| compound | symmetry | theory | ΔHf [eV per atom] |
|---|---|---|---|
| Ga₂Cu₂Ba | #12 | DFT (r2SCAN) | -0.30 |
| MgCdTe2 | P-4m2 | vdW-DF3-opt2 | -0.62 |
| Sr2Ti6O11N2 | C2/m | DFT (r2SCAN) | -3.10 |
| YScMn3FeGe4 | Pmm2 | DFT (r2SCAN) | -0.49 |